Calculated properties

When PtRhSbTe3 (P21, no. 4) is calculated with r2SCAN+rVV10, the volume is 23.1 Å³ per atom.

When Li15W4O20 (P-1, no. 2) is calculated with r2SCAN+U, the volume is 9.2 Å³ per atom.

When Sr3SiO4S (Pnma, no. 62) is calculated with r2SCAN, the volume is 18.6 Å³ per atom.

We ran r2SCAN+rVV10 on Nb2PdSe6 (C2/m, no. 12) and found that its volume is 22.2 Å³ per atom.

When TiNb3Al8 (P4/mmm) is calculated with r2SCAN, the volume is 16.0 Å³ per atom.

We ran r2SCAN+rVV10 on CaSnTe2 (R-3m, no. 166) and found that its volume is 32.1 Å³ per atom.

We ran r2SCAN+D4 on AlTe3 (P-3m1, no. 164) and found that its volume is 32.7 Å³ per atom.

When ZnGa2GeAs4 (I-4, no. 82) is calculated with r2SCAN, the volume is 22.6 Å³ per atom.

We ran r2SCAN on Cu24Al7As (Pm-3m, no. 221) and found that its volume is 12.2 Å³ per atom.

When La15Pt44B16 (I4mm, no. 107) is calculated with r2SCAN, the volume is 16.8 Å³ per atom.

When UReB4 (P-3m1, no. 164) is calculated with r2SCAN, the volume is 10.2 Å³ per atom.

When CdAlBS4 (I-4) is calculated with r2SCAN+rVV10, the volume is 19.1 Å³ per atom.

We ran r2SCAN on Lu3GeC (Cmcm) and found that its volume is 20.2 Å³ per atom.

When RbHfAsSe (P21/m, no. 11) is calculated with r2SCANh, the volume is 27.2 Å³ per atom.

When Pb2ZnTeF4 (Pmn21, no. 31) is calculated with r2SCAN, the volume is 20.4 Å³ per atom.

We ran r2SCAN+rVV10 on ZrIr2SnSb2 (P-4m2, no. 115) and found that its volume is 21.3 Å³ per atom.